DFT results

Si(110) surface with Cl termination, reaction SiCl2(g) + Cl* → SiCl3* (insertion in a surface bond) at a surface Si atom, surface cell area 1.25 nm² by r2SCAN+rVV10 (remark: includes the strain of a crowded layer) -> TS distance between the two Si atoms that become bonded 2.52 Å, d(Si–Cl) at the TS (bond formed) 2.18 Å, TS bond length of the Si–Cl bond that is cleaved 2.47 Å, lower limit of the transition-state imaginary frequency 157 cm^-1